DFT results

With rVV10, we obtain for TiPb2S3Se3 (space group P3m1, trigonal) (keeping the TiSn2S3Se3 lattice) a frequency of the lowest Γ-point optical mode (negative values denote imaginary frequencies) of 12.58 cm⁻¹.
With DFT-LDA, we obtain for HfNb3C4 (space group Pm-3m, cubic) a frequency of the lowest Γ-point optical mode (negative values denote imaginary frequencies) of 187.9 cm⁻¹.
With GGA-PBEsol, we obtain for ZnS (space group P63mc, hexagonal) ((0001) plane strained biaxially by +3%, remaining dimensions unchanged) a frequency of the lowest Γ-point optical mode (negative values denote imaginary frequencies) of 17.93 cm⁻¹, a mean high-frequency relative permittivity of 6.138, a static refractive index n(0) averaged over directions of 2.478 and a birefringence (ne − no) of -0.029. Experimentally, unstrained ZnS (phase not stated) has an electronic permittivity of 5.07 (300 K) and a refractive index of 2.356 (Ag-activated). Experimentally, unstrained ZnS (wurtzite, P63mc) has a size of the birefringence of 0.004 (single crystal, at 1400 nm).
With non-SCC DFTB (tight binding), we obtain for 4H-SiC a frequency of the lowest Γ-point optical mode (negative values denote imaginary frequencies) of 202.7 cm⁻¹.
Calculations on BaSrCaTeO6 (space group Cm) with SevenNet-0 (machine-learned potential) yield a frequency of the lowest Γ-point optical mode (negative values denote imaginary frequencies) of 33.14 cm⁻¹.
Calculations on BaSrCaFeS6 (space group F-43m, cubic) with r2SCAN meta-GGA yield a frequency of the lowest Γ-point optical mode (negative values denote imaginary frequencies) of -83.78 cm⁻¹.
With r2SCAN meta-GGA, we obtain for ScPtLi2 (space group P4/mmm, tetragonal) (at p = 10 GPa) a frequency of the lowest Γ-point optical mode (negative values denote imaginary frequencies) of 107.4 cm⁻¹.
Calculations on Y2ScAg3 (space group P4/mmm, tetragonal) with GGA-PBEsol yield a frequency of the lowest Γ-point optical mode (negative values denote imaginary frequencies) of 66.59 cm⁻¹, an e-ph resistivity at 300 K (I ∥ ab) of 20.93 μΩ cm, a ρph(300 K) along c of 23.87 μΩ cm, a λep of 0.341 and an electron mean free path at 300 K of 6.097 nm.
With GGA-PBEsol, we obtain for ordered Ba2Zn0.5Cd0.5 (space group Cmmm, orthorhombic) (-4.5% (001) biaxial strain) a frequency of the lowest Γ-point optical mode (negative values denote imaginary frequencies) of 31.15 cm⁻¹.
Calculations on Sc2GeSe (space group R-3m, rhombohedral) with r2SCAN meta-GGA yield a frequency of the lowest Γ-point optical mode (negative values denote imaginary frequencies) of 146.7 cm⁻¹.
With r2SCAN meta-GGA, we obtain for ordered Ge0.75Si0.25 (space group C2/m, monoclinic) a frequency of the lowest Γ-point optical mode (negative values denote imaginary frequencies) of 70.78 cm⁻¹, a lattice thermal conductivity (κxx + κyy + κzz)/3 at 300 K of 49.86 W/(m K) and a mean phonon thermal conductivity κph at 300 K, excluding phonon-isotope scattering of 58.34 W/(m K).
With HSE06 hybrid DFT, we obtain for NaLiZrSe3 (space group C2/m, monoclinic) (-1.6% (001) biaxial strain) a frequency of the lowest Γ-point optical mode (negative values denote imaginary frequencies) of 66.26 cm⁻¹.